DFT results

tetragonal V4CrMn3 in #123, Nb_Cr center, 1 in 4 by HSE06 => substitution energy E_sub 0.41 eV
K4PtP2 in R-3m by BEEF-vdW => DOS near EF (about ±0.4 eV) 0.662 states/eV per atom
tetragonal MnFeS2 in #115, freestanding sheet, 1 layer by HSE06+D3(BJ) => net spin moment 1.75 μB per atom
Hf6Ga2N in Fm-3m by PBEsol => bulk modulus B 143 GPa